| Crystal | System | Functional | Remark | C_Q(¹⁷O) [MHz] | Asymmetry parameter η of the electric field gradient tensor |
|---|---|---|---|---|---|
| amorphous InGaZnO4 (cooled at 3 K/ps) | O atom (bonded to 3 Ga at 1.83 to 1.84 Å), defect-free, quenched sample 4 | r²SCAN | such values missed their lab check; a learned potential made the glass | 5.16 | 0.35 |